Calculated properties

According to r2SCAN+rVV10, a Si atom (in C4H11NSi; bonded to H and N, and to O and Ru of the surface) of reacted SiH3(NEt2) (split into C4H11NSi (on O and Ru) and 2 × H (on Ru)) on Ru(0001) with one hcp-bound O atom per four top-layer Ru atoms (2×2 periodicity) (adsorbed at a surface density of 0.99 × 10¹⁴ per cm²) (remark: other products may be lower) has a bond length Si-H of 1.49 Å, a bond length Si-N of 1.83 Å, a bond length Si-O (to the surface) of 1.63 Å, a bond length Si-Ru (to the surface) of 2.41 Å and a height above the adsorbate-free surface's top heavy atom of 1.0 Å.
According to r2SCAN+rVV10, a surface Si atom (bonded to H and 3 Si; 2.0 Å below the adsorbate-free surface's top heavy atom) beside reacted Cl2 (split into 2 × Cl (on Si)) on Si(110), with one H on each top Si atom (coverage 0.80 per nm²) (remark: other products may be lower) has a bond length Si-H of 1.49 Å, a shortest bond length Si-Si of 2.33 Å and a longest bond length Si-Si of 2.35 Å.
At the r2SCAN+rVV10 level, a Si atom (in C4H13N2Si; bonded to H and 2 N, and to O of the surface) of the adsorbed product of the step O-H* + SiH(NMe2)3 → O-SiH(NMe2)2* + HNMe2 on hydroxylated bixbyite In2O3(111), with 3.4 bridging OH per nm² (coverage 0.56 per nm²) (remark: the product may have lower forms) shows a bond length Si-H of 1.49 Å, a shortest bond length Si-N of 1.70 Å, a longest bond length Si-N of 1.81 Å, a bond length Si-O (to the surface) of 1.60 Å and a height above the adsorbate-free surface's top heavy atom of 1.3 Å.